Simulation summary

## YTaN<sub>2</sub>O(110) (No. 26), 9.0 Å film
HISS results
conduction band minimum below the vacuum level: 2.08 eV

## AgZn2BO4 (I-42m), (100) surface, 11.8 Å film
r2SCAN results
conduction band minimum below the vacuum level: 5.58 eV

## Ca<sub>2</sub>PN<sub>3</sub>(001) (No. 64), 5.6 Å film
AM05 results
conduction band minimum below the vacuum level: 1.23 eV

## NaRuBi<sub>2</sub>O<sub>6</sub>(001) (No. 14), 12.0 Å film
r2SCAN results
remark: not the ground state
conduction band minimum below the vacuum level: 4.03 eV

## Sr<sub>2</sub>HfPbO<sub>6</sub>(010) (No. 14), 8.8 Å film
HISS results
conduction band minimum below the vacuum level: 3.78 eV

## Ca<sub>2</sub>SF<sub>2</sub>, thin (11-20)-oriented layer, about 10 Å thick (on the ordered crystal's own axes)
r2SCAN results
conduction band minimum below the vacuum level: 1.20 eV

## CoAsO<sub>4</sub> (No. 12), 2D sheet, 2 layers
r2SCAN results
conduction band minimum below the vacuum level: 5.84 eV

## In<sub>4</sub>GaAs<sub>5</sub>(100) (No. 82), 19.0 Å film
PBEsol+D3 results
conduction band minimum below the vacuum level: 3.93 eV

## WSSe (No. 6), 2D sheet, 4 layers
LDA results
remark: doubtful
conduction band minimum below the vacuum level: 4.38 eV

## CaI<sub>2</sub> (No. 166), 2D sheet, 1 layer
HSE06+D3 results
conduction band minimum below the vacuum level: 2.37 eV

## 14H-PbI<sub>2</sub> (No. 156), 2D sheet, 1 layer
HSE06 results
conduction band minimum below the vacuum level: 3.60 eV

## RbAuSeS<sub>2</sub>(100) (No. 15), 9.1 Å film
r2SCAN results
remark: doubtful: the cells may differ in a second way, such as a distortion that only some of them made, so their differences needn't come from the stated change
conduction band minimum below the vacuum level: 3.20 eV

## Hf<sub>2</sub>ZrS<sub>4</sub>Se<sub>2</sub> (No. 5), 2D sheet, 3 layers
r2SCAN results
conduction band minimum below the vacuum level: 5.17 eV

## Ba<sub>2</sub>CdSb<sub>2</sub>(100) (No. 36), 9.7 Å film
LDA results
conduction band minimum below the vacuum level: 3.20 eV

## Ba<sub>2</sub>HgAsBi(100) (No. 36), 7.2 Å film
PBEsol results
conduction band minimum below the vacuum level: 2.85 eV

## ScSbTe(010) (No. 62), 8.1 Å film
HSE06 results
remark: doubtful
conduction band minimum below the vacuum level: 4.61 eV

## Hf3S2SeTe3 (R3), sheet, 2 layers
r2SCAN results
conduction band minimum below the vacuum level: 4.69 eV

## Cd3ZnS3Te (R3m), (11-20) surface, 4.1 Å film
HSE06 results
conduction band minimum below the vacuum level: 4.14 eV

## Pt<sub>2</sub>SSe<sub>3</sub>, 2D sheet
r2SCAN results
conduction band minimum below the vacuum level: 4.44 eV

## NbSeSI<sub>2</sub> (No. 2), 2D sheet, 1 layer
rVV10 results
conduction band minimum below the vacuum level: 4.00 eV

## Mg<sub>2</sub>Al<sub>2</sub>Se<sub>3</sub>Te<sub>2</sub> (No. 164), 2D sheet, 2 layers
GAM results
conduction band minimum below the vacuum level: 3.06 eV

## Sb<sub>2</sub>SeTe<sub>2</sub> (No. 2), 2D sheet, 1 layer
HSE06+D3 results
conduction band minimum below the vacuum level: 4.31 eV

## InGaSeTe (No. 156), 2D sheet, 1 layer
LDA results
remark: doubtful
conduction band minimum below the vacuum level: 5.13 eV

## Gd<sub>2</sub>Te<sub>3</sub>(100) (No. 62), 11.9 Å film
HISS results
conduction band minimum below the vacuum level: 5.35 eV